With r2SCAN meta-GGA, we obtain for the complex formed by interstitial O and an Al substitutional on Si in 4H-silicon carbide (P6₃mc, hexagonal) (4H polytype, charge 0, Cs symmetry, atom: the defect's O, with 1 C, 1 Si and 1 Al as neighbours) an on-site force constant along the stiffest axis (all other atoms fixed) of 49.8 eV/Å², an on-site force constant along the intermediate principal axis (all other atoms fixed) of 25.2 eV/Å² and a minimum principal value of the onsite force-constant tensor Φii (all other atoms clamped) of 5.33 eV/Å².
With DD-PBE0 on HSE06 geometries, we obtain for Ga on Hf's site next to interstitial H in HfZrO4 (Pc) (polar orthorhombic phase, Hf and Zr in alternate (001) planes, charge +1, spin 1/2, about C1 symmetry, nucleus: Ga with 5 O at 1.92 to 2.01 Å and 1 H at 2.15 Å, part of the defect, 2.5 Å from the atom with the most spin) (remark: a lower, rearranged state exists) a CQ(⁶⁹Ga) of 16.5 MHz and a net unpaired spin inside the atomic Voronoi polyhedron of 0.000 electrons.
With LDA on rescaled PBEsol geometries, we obtain for the (597) surface of NiSi₂ (nickel disilicide) (fluorite structure, unreconstructed, terrace ending in a whole Si-Ni-Si layer, vicinal to (111), second lowest-energy edge termination in PBEsol at midway chemical potentials, whose least coordinated atom is Si with 5 neighbours, with 1 more Si atom per period than the crystal and its terraces would have) (remark: not checked against measurements) a surface energy (chemical potentials midway between the pure elements' limits) of 1.47 J m⁻².
Calculations on inward diffusion of O at the TiN(100) surface (the most weakly bound atom of an adsorbed layer of 5.6 O atoms/nm² (4 per cell), with the others left on the surface, from its most stable site up to 2.15 Å deep to that 2.15 to 4.3 Å deep) with rev-vdW-DF2 (remark: not checked against measurements; a host atom moved far off its site; the saddle leads to a state with a displaced host atom; not the effective barrier, as the route passes a lower minimum that would trap the atom) yield a saddle-point energy relative to the initial site, ZPE not included of 2.75 eV.
Calculations on the reaction Hf-O + H2 → Hf-H + H-O of one molecule with one Hf-O bond in HfAl₂O₅ glass (at one 2.09 Å bond picked for a low transition state, with the attacked Hf bonded to 6 O, and the leaving O to 2 Al and 1 Hf at angles of 99° and 111° to the bond) with PBE0-D3(BJ) on r2SCAN+rVV10 geometries (remark: a learned potential made the glass; the attacked bond doesn't fully break) yield a computed supercell bandgap at the Γ point in the transition state of 6.25 eV and a computed Γ-point electronic gap of the cell in the reaction's final state of 6.65 eV.
Calculations on a wurtzite-type ZnO(0001) capacitor with N-terminated ZrN(111) electrodes at zero bias (8 cation planes thick, rock-salt ZrN strained to fit the film, abrupt single-domain model) with PBEsol on r2SCAN+rVV10 geometries (remark: the same calculation in HSE06 missed its lab check; carriers spilled into the film in r2SCAN+rVV10, so barriers and fields reflect a pinned band edge, not the interface) yield an electron barrier height for polarization directed away from the interface of 0.89 eV, an electron Schottky barrier height with polarization pointing toward the interface of -0.28 eV, a hole Schottky barrier height with polarization pointing away from the interface of -0.18 eV and a hole barrier height for polarization directed toward the interface of 0.99 eV.
With HSE06 at r2SCAN's lattice, we obtain for the complex formed by a S substitutional on O and a Na substitutional on Zn in B4 zinc oxide (charge +1, C1 symmetry, local vibrational mode: the 3rd highest of 3 found about its light atoms, an asymmetric Zn-S-Na stretch, in a phonon gap) (remark: its lab check passed, but had no case like this) a ν_harm of 302 1/cm.
Calculations on the band of the skeletal bend at C bonded to two C, N and two W (mixed with the skeletal bend at W bonded to N and 10 W; the 2nd highest in wavenumber of 3 such; one mode per cell) at the reacting site after the step aniline → NHPh* + H* (aniline dissociates at a bond to H) on bare W(110) (1.1 nm² cell) with r2SCAN+rVV10 (remark: the product may have lower forms) yield a contribution of the assigned motion to the band of 31 %.